Simulation summary

| Formula | Symmetry | Case | Functional | Remark | Result |
|---|---|---|---|---|---|
| monoclinic InGaO<sub>3</sub> | - | +4.5% (010) biaxial strain, out-of-plane dimension fixed | PBEsol | - | energy relative to the unstrained cell 44.17 meV/atom; mean in-plane stress, positive in tension 11.92 GPa |
| SnBi<sub>2</sub>Te<sub>4</sub> | I-4m2 | +0.5% [001] uniaxial strain | MACE-MPA-0 (machine-learned potential) | - | energy relative to the unstrained cell 0.196 meV/atom; uniaxial stress, positive in tension 0.349 GPa |
| Hf<sub>4</sub>Al<sub>2</sub>CN | P-3m1 | under biaxial strain of +1% in the (0001) plane | PET-MAD-S 1.6 (machine-learned potential) | - | energy relative to the unstrained cell 3.052 meV/atom; mean in-plane stress, positive in tension 2.994 GPa |
| germanium selenide | - | 2D sheet, +6% uniaxial strain along the shortest lattice vector | PBEsol | - | energy relative to the unstrained cell 18.04 meV/atom; uniaxial stress, positive in tension 2.414 N/m |
| tetradymite-type Sb2SeTe2 | R-3m | +1.6% biaxial strain in the (0001) plane | r2SCAN+D3(BJ) | - | energy relative to the unstrained cell 3.972 meV/atom; mean in-plane stress, positive in tension 1.293 GPa |
| magnesium metagermanate | R32 | under biaxial strain of +1.6% in the (11-20) plane | MACE-MPA-0 (machine-learned potential) | - | energy relative to the unstrained cell 4.930 meV/atom; mean in-plane stress, positive in tension 4.812 GPa |
| Cs<sub>2</sub>PbSnBr<sub>6</sub> | P4/mmm | +2.4% [100] uniaxial strain | PBE | - | energy relative to the unstrained cell 2.738 meV/atom; uniaxial stress, positive in tension 0.861 GPa |
| Ca<sub>3</sub>Hf<sub>3</sub>Cd<sub>2</sub>C<sub>2</sub> | P-4m2 | under biaxial strain of +1.5% in the (001) plane | CHGNet 0.3.0 (machine-learned potential) | - | energy relative to the unstrained cell 4.126 meV/atom; mean in-plane stress, positive in tension 1.813 GPa |
| Sn3S2Se4 | C2/m | +1% biaxial strain in the (100) plane | optB88-vdW | - | energy relative to the unstrained cell 1.065 meV/atom; mean in-plane stress, positive in tension 0.627 GPa |
| ordered In<sub>0.5</sub>Ga<sub>0.5</sub>N | Cm | +3% [001] uniaxial strain | PET-OMat-S (machine-learned potential) | - | energy relative to the unstrained cell 8.865 meV/atom; uniaxial stress, positive in tension 6.907 GPa |
| ordered Sn<sub>0.1</sub>Si<sub>0.4</sub>Ge<sub>0.5</sub> | Cm | +3% [001] uniaxial strain | GFN1-xTB (tight binding) | - | energy relative to the unstrained cell 7.170 meV/atom; uniaxial stress, positive in tension 3.217 GPa |
| In<sub>3</sub>GaN<sub>3</sub>As | P3m1 | under biaxial strain of +1% in the (11-20) plane | SevenNet-0 (machine-learned potential) | doubtful: it relaxed to a cell whose proportions differ from the given one's by over 8% | energy relative to the unstrained cell 0.956 meV/atom; mean in-plane stress, positive in tension 0.911 GPa |
| Ge<sub>2</sub>SbPO | Cm | -2.25% (100) biaxial strain, out-of-plane dimension fixed | PBEsol | - | energy relative to the unstrained cell 9.289 meV/atom; mean in-plane stress, positive in tension -3.133 GPa |
| wurtzite AlP | P63mc | +3% uniaxial strain along [1-100], other dimensions held | GFN1-xTB (tight binding) | - | energy relative to the unstrained cell 7.006 meV/atom; uniaxial stress, positive in tension 3.375 GPa |
| NaNCO | R3m | +2.4% [0001] uniaxial strain | PET-OMat-S (machine-learned potential) | - | energy relative to the unstrained cell 1.983 meV/atom; uniaxial stress, positive in tension 1.804 GPa |
| TiTaC<sub>2</sub> | P4/mmm | -1% [100] uniaxial strain | MACE-MPA-0 (machine-learned potential) | - | energy relative to the unstrained cell 1.748 meV/atom; uniaxial stress, positive in tension -5.271 GPa |
| MnP-type platinum monogermanide | - | under biaxial strain of +1% in the (001) plane | SevenNet-0 (machine-learned potential) | - | energy relative to the unstrained cell 1.014 meV/atom; mean in-plane stress, positive in tension 0.964 GPa |
| half-Heusler ScPdSb | - | under biaxial strain of +0.75% in the (110) plane | PBE | - | energy relative to the unstrained cell 1.327 meV/atom; mean in-plane stress, positive in tension 1.267 GPa |
| Nb<sub>3</sub>Mn<sub>8</sub>Al | P3m1 | -3% (0001) biaxial strain, out-of-plane dimension fixed | PET-OMat-S (machine-learned potential) | - | energy relative to the unstrained cell 36.55 meV/atom; mean in-plane stress, positive in tension -16.58 GPa |
| ordered AlSe<sub>0.5</sub>S<sub>0.5</sub> | Pmn2<sub>1</sub> | +1.6% [100] uniaxial strain | PET-OMat-S (machine-learned potential) | - | energy relative to the unstrained cell 1.438 meV/atom; uniaxial stress, positive in tension 1.174 GPa |
| InAlPAs | P3m1 | +1% (0001) biaxial strain, out-of-plane dimension fixed | GFN1-xTB (tight binding) | - | energy relative to the unstrained cell 2.098 meV/atom; mean in-plane stress, positive in tension 1.450 GPa |
| indium antimonide-I | - | +1% [111] uniaxial strain | r2SCAN | - | energy relative to the unstrained cell 0.727 meV/atom; uniaxial stress, positive in tension 0.679 GPa |
| AlB<sub>3</sub>N<sub>4</sub> | Pm | +1% [100] uniaxial strain | GFN1-xTB (tight binding) | - | energy relative to the unstrained cell 0.911 meV/atom; uniaxial stress, positive in tension 3.644 GPa |
| SrSn<sub>2</sub>As<sub>2</sub> | R-3m | under biaxial strain of -1.6% in the (0001) plane | PBEsol | - | energy relative to the unstrained cell 4.736 meV/atom; mean in-plane stress, positive in tension -1.737 GPa |